With r2SCAN+U, we obtain for LiNa3NiO6Te (C2, No. 5) a net magnetization of 0.0 μ_B/atom.

Calculations on GeIr3Y4 (Pmm2, No. 25) with DFT (r2SCAN) yield a Fermi-level DOS projected onto Y 4d orbitals (per eV per Y atom) of 0.39, a Fermi-level DOS projected onto Ir 5d orbitals (per eV per Ir atom) of 0.35, a Fermi-level DOS projected onto Ge 4s orbitals (per eV per Ge atom) of 0.015 and a Fermi-level DOS projected onto Ge 4p orbitals (per eV per Ge atom) of 0.74.

Calculations on YCrO4 (yttrium chromate(V)) (P21/c, No. 14) with r2SCAN+U yield a 300 K effective density of valence-band states N_V of 3.3e+20 per cm³, a separation of the two highest valence bands in the VBM spin channel of 0.00 eV and an energy separation between the spin-up and spin-down valence-band maxima of 1.88 eV.

Calculations on C40H28CuN2O6 (P-1, No. 2) with hybrid DFT (HSE06) yield a magnitude of the largest Cu magnetic moment within atomic spheres of 0.78 Bohr magnetons.

Calculations on Li2SeO4 (lithium selenate) (R-3, No. 148) with hybrid DFT (HSE06) yield a calculated smallest direct gap of 6.33 eV and a calculated SOC-corrected band gap of 6.27 eV.

With DFT (r2SCAN), we obtain for La2Pt3Zn4In (P-4m2) a density of states at the Fermi level with spin-orbit coupling of 0.54 per eV per atom.

With r2SCAN + spin-orbit coupling, we obtain for Ba5O11Sb2 (C2/c, No. 15) a valence-band spin-splitting energy of 0.00 meV, a linear-in-k valence-band spin-splitting parameter of 0.00 eV Å, a conduction band spin-splitting energy of 0.00 meV and a k-linear conduction-band spin-splitting coefficient of 0.00 eV Å.

Calculations on AsFe3 (Pm-3m, No. 221) with DFT (r2SCAN) (remark: metallic, and in good metals electrons carry most of the heat) yield a Pugh's ratio B/G of 2.38, a compressional wave velocity of 5.50 km s⁻¹, a transverse sound velocity of 2.85 km s⁻¹, a Debye-averaged speed of sound of 3.19 km s⁻¹, a Debye temperature of 407 K and a κ_L,min of 1.1 W/(m K).

With hybrid DFT (HSE06), we obtain for CsRbSeSiTe2 (C2/m, No. 12) a calculated smallest direct gap of 2.37 eV, a calculated SOC-corrected band gap of 2.24 eV and a calculated minimum vertical band gap in the presence of SOC of 2.27 eV.

Calculations on CsSrMn2Br8 (P-3) with r2SCAN+U+rVV10 yield an average net Bader charge per Cs atom of 0.87 e, an average net Bader charge per Sr atom of 1.59 e, an average net Bader charge per Mn atom of 1.32 e and an average net Bader charge per Br atom of -0.64 e.

With hybrid DFT (HSE06), we obtain for Sr2HgOsO6 (R3) a calculated smallest direct gap of 1.44 eV.

With DFT (r2SCAN), we obtain for MgRh4Sc2Y (R-3m, No. 166) a colour parameter L* of 75, a color coordinate a* of 5, a b* of 14 and a chroma C* of 15.